Computed values

ordered Cu₂Zn₀.₅Cd₀.₅GeS₂Te₂ [#1] / r²SCAN / effective mass of electrons: 0.10 m0
Mo₂WS₅Te [#8], nanosheet, 1 monolayer / HSE06+D3(BJ) / effective mass of electrons: 0.43 m0
hexagonal strontium nickelate [#194] / PBEsol / effective mass of electrons: 1.22 m0
ordered SrSe₀.₂₅Te₀.₇₅ [#65] / r²SCAN (remark: doubtful) / effective mass of electrons: 0.36 m0
SrLa2ZrO6 [R3] / PBEsol / effective mass of electrons: 0.62 m0
Nb₃KRb₂O₉ [#156] / PBEsol / effective mass of electrons: 0.81 m0
ordered Sr₂.₅Ca₁.₅NiS₆ [#155] / r²SCAN / effective mass of electrons: 0.51 m0
MnMg₂Cl₆ [#12], nanosheet, 1 monolayer / r2SCAN+rVV10 / effective mass of electrons: 1.57 m0
CaSn2S5 [Pmmn], sheet, 1 layer / HISS / effective mass of electrons: 0.31 m0
RhInBr₆ [#5] / vdW-DF-cx (remark: doubtful) / effective mass of electrons: 1.87 m0
GaAlCuLiSe₄ [#82] / PBEsol / effective mass of electrons: 0.15 m0
SnPbK₂As₂ [#156] / r²SCAN / effective mass of electrons: 0.15 m0